Task: estimate the rev-vdW-DF2 result for Sn(NMe2)4 adsorbed on bare NiAl(110) (adsorbed as the whole molecule, 1.08 per square nanometre) (remark: partly dissociated, with a bond stretched by over 18%).
Answer: shortest Sn_ads–Ni_surf bond distance 2.51 Å